Task: estimate the TASK on r2SCAN+rVV10 geometries result for a ferroelectric o-phase (Pca21) Hf$_{0.5}$Zr$_{0.5}$O$_2$ (001) layer between two grounded Ti-terminated TiN (111) contacts (8-cation-plane film, ordered alloy, TiN (rock salt) strained in-plane to the film, abrupt interfaces, single domain, P referenced to cubic fluorite, top interface short of 1/2 O per outermost cation, P pointing toward the top interface) (remark: not checked against measurements; the film became distorted at an interface; the reference film became distorted at an interface).
Answer: ΔΦ$_{Bn}$ (top interface, vs. stoichiometric interface) 0.12 eV